{"formula": "AgOZr6", "sg": "#2", "xc": "r2SCAN meta-GGA", "Zr 4d partial density of states at the Fermi level per eV per Zr atom": 0.94, "Ag 4d partial density of states at the Fermi level per eV per Ag atom": 0.13, "O 2p partial density of states at the Fermi level per eV per O atom": 0.034}
{"formula": "Co2Fe5", "sg": "#12", "xc": "r2SCAN meta-GGA", "B0 [GPa]": 193}
{"formula": "KLuO2", "sg": "#166", "xc": "r2SCAN meta-GGA", "volume [A^3/atom]": 15.2}
{"formula": "MgMn2S4", "sg": "P2/m", "xc": "r2SCAN + SOC", "anisotropy constant K [MJ/m³]": 0.23, "magnetocrystalline anisotropy energy [meV per magnetic atom]": 0.092}
{"formula": "BaZnP14", "sg": "Pnma", "xc": "r2SCAN + SOC", "r2SCAN gap with SOC [eV]": 1.34}
{"formula": "Pb2NiNpO8", "sg": "Cmmm", "xc": "r2SCAN+U shifted to the HSE06 gap", "static refractive index n(0)": 2.28, "electronic dielectric constant": 5.20, "refractive index at 589 nm": 2.40, "Δn (long-wavelength limit)": 0.208, "birefringence at a wavelength of 589 nm": 0.228, "direct absorption onset at α = 1 μm⁻¹ [eV]": 3.07}
{"formula": "ordered CsBr0.4Cl0.6", "sg": "#12", "xc": "r2SCAN+rVV10", "average Cs Bader charge [e]": 0.85, "average Br Bader charge [e]": -0.84, "average Cl Bader charge [e]": -0.85}
{"formula": "K4Np3S8", "sg": "#166", "xc": "r2SCAN+rVV10", "average K Bader charge [e]": 0.82, "average Np Bader charge [e]": 2.06, "average S Bader charge [e]": -1.18}